Simulation summary

With GGA-PBE, we obtain for Co2Cu (space group I4/mmm) a cell parameter a of 2.545 Å, a cell length c of 10.45 Å, a D_calc of 8.897 g/cm³ and a mean NN distance of 2.448 Å.

With GGA-PBE, we obtain for MoSiC2 (space group P3m1) a cell parameter a of 3.125 Å, a cell length c of 11.04 Å, a D_calc of 5.268 g/cm³ and a mean NN distance of 1.940 Å.

Calculations on Gd2AuP2As (space group Pnma) with PBE+U yield a cell parameter a of 7.711 Å, a unit-cell edge length b of 4.126 Å and a cell length c of 16.36 Å.

Experiment gives AlYO3 (Pnma) at ambient pressure a density of 5.37 g/cm³ (298 K, Ce-activated). Calculations on AlYO3 (space group P3m1) (at 4 GPa) with GGA-PBEsol yield a cell parameter a of 3.308 Å, a cell length c of 5.970 Å, a D_calc of 4.811 g/cm³, a mean NN distance of 1.969 Å, a shortest Y–neighbor distance in the first coordination shell of 2.178 Å and a largest Y–ligand distance in the first coordination shell of 2.249 Å.